DFT results

Ca1 Mg1 O8 Te2 [P3̄m1] was studied in PBEsol, where its elastic constant C44 equals 4.39 GPa, its highest zone-centre vibration of the computed cell equals 849.3 cm⁻¹, its Poisson's ratio (Hill average) equals 0.424, its longitudinal speed of sound in a polycrystal equals 4.580 km/s, its transverse speed of sound in a polycrystal equals 1.667 km/s and its elastic Debye temperature equals 226.8 K. A substitutional bismuth impurity at the tin site (Bi_Sn) in cubic inverse perovskite Ba₃SnN (1/8 substitution) was studied in r²SCAN, where its lattice constant a equals 5.535 Å, its mean distance from the doped site to its 12 nearest neighbours equals 3.922 Å and its change in volume per atom equals 0.044 %. Within PBEsol, a neutral Sm vacancy in SmSF [P4/nmm] (24-atom cell) is found to have a mean outward shift of the defect site's first shell of neighbours of 0.188 Å and a largest shift of a host atom of 0.189 Å. Within r²SCAN, Ga2 Mn2 Se5 [P3̄m1] (remark: not the ground state) is found to have a calculated band gap of 0.00 eV. Within PBEsol, the (110) surface of Ni2P2O7 [C2/m] (14.9 Å film) (remark: not the ground state) is found to have an electron affinity of 5.93 eV. Cl6 Cs1 Rb1 Sr2 [Cmmm] was studied in TPSS, where its formation energy equals -2.35 eV/atom. Within SevenNet-0 (machine-learned potential), a substitutional palladium impurity at the copper site (Pd_Cu) in Cu1 Ge2 Zr1 [P4/nmm] (1/8 substitution) is found to have a substitution energy of -0.77 eV. SrPb4Se2S3 [Immm] was studied in r²SCAN, where its hole mass (harmonic mean over directions) equals 0.203 m_e and its energy of mixing from SrPb4Se5 and SrPb4S5 in the Immm structure equals 15.28 meV/atom. Within HSE06, the (100) surface of ScPd2Cu [I4/mmm] (8.0 Å film) is found to have a calculated band gap of 0.00 eV. A (100)-oriented surface of Al1 Pd2 Sc1 Sr1 [I4̄m2] (4.3 Å thick film) was studied in r²SCAN, where its work function equals 2.96 eV. Within PBEsol, a (100)-oriented surface of In1 K1 Te2 [I4/mcm] (8.6 Å thick film) is found to have an electron affinity of 3.85 eV. A (100)-oriented surface of Au1 Ga1 Mg2 Sr1 [I4mm] (6.6 Å thick film) was studied in PBEsol, where its work function equals 3.32 eV.